Calculated properties

Calculations on ordered Sc0.5Ga0.5YN2 [Cmmm] with PET-OMAD-S (machine-learned potential) (remark: without LO-TO splitting) yield a highest-frequency Γ mode without LO–TO splitting of 646 cm⁻¹.

With SOGGA, we obtain for MgLa2Y [P4mm] (-1.6% biaxial strain in the (001) plane) (remark: without LO-TO splitting) a highest-frequency Γ mode without LO–TO splitting of 211 cm⁻¹.

Calculations on elpasolite Cs2KCuF6 (-2.4% biaxial strain in the (111) plane) with MACE-MPA-0 (machine-learned potential) (remark: without LO-TO splitting) yield a highest-frequency Γ mode without LO–TO splitting of 457 cm⁻¹.

With DFT-LDA, we obtain for BiN2F5 [Immm] (remark: doubtful: it relaxed to a cell whose proportions differ from the given one's by over 8%; without LO-TO splitting) a highest-frequency Γ mode without LO–TO splitting of 2306 cm⁻¹.

With DFT (r2SCAN), we obtain for Cs2SrMg2S4 [C2/m] (+1.6% biaxial strain in the (001) plane) (remark: without LO-TO splitting) a highest-frequency Γ mode without LO–TO splitting of 384 cm⁻¹.

With DFT (PBEsol), we obtain for In4AsBi3 [R3m] (remark: without LO-TO splitting) a highest-frequency Γ mode without LO–TO splitting of 192 cm⁻¹.

Calculations on SrCuPF [P4/nmm] (on the lattice of SrCuAsF) with DFT (r2SCAN) (remark: without LO-TO splitting) yield a highest-frequency Γ mode without LO–TO splitting of 287 cm⁻¹.

With DFT-LDA, we obtain for Mg2Zn2SeTe3 [P-4m2] (on the lattice of Cd2Zn2SeTe3) (remark: without LO-TO splitting) a highest-frequency Γ mode without LO–TO splitting of 310 cm⁻¹.